Simulation summary

Calculations on MgEu$_{3}$Se$_{2}$Te$_{2}$ in R3m with PBEsol+U yield a magnetization M of 2.6 μB per atom.
Calculations on Cu$_{4}$WHf in F$\bar{4}$3m with LDA yield a magnetization M of 0.0 μB per atom.
Calculations on FeNiS$_{2}$ in P$\bar{4}$m2 with r2SCAN+SOC yield a magnetization M of 0.2 μB per atom.
Calculations on half-Heusler BiPtEr (-1% biaxial strain in the (001) plane) with PBEsol yield a magnetization M of 0.9 μB per atom.
In the lab, unstrained Fe3Ge (cubic, Pm-3m) shows a saturation moment per atom of 1.65 μB. Calculations on Fe3Ge in Pm-3m (-1.6% biaxial strain in the (001) plane) with BLYP yield a magnetization M of 1.6 μB per atom.
Calculations on Au$_{2}$PtNi in P2/m with HSE06 yield a magnetization M of 0.3 μB per atom.
With r2SCAN, we obtain for ZnRhNiTa in I$\bar{4}$m2 (on the lattice of TaIrRhZn) a magnetization M of 0.0 μB per atom.
Calculations on Cu$_{4}$AuEr in F$\bar{4}$3m (+2.4% biaxial strain in the (001) plane, other dimensions held) with HSE06 (remark: doubtful: the run may have ended in a false, metastable or unconverged electronic or spin state) yield a magnetization M of 0.5 μB per atom.